Simulation summary

Q: What does rVV10 give for HfNi$_{2}$Zn (P4/mmm, no. 123)?
A: The B$_{0}$ is 139 GPa.

Q: What does HISS give for K3MnCl5 (I4/mcm) (spins alternating (101) planes)?
A: The computed band gap is 6.31 eV.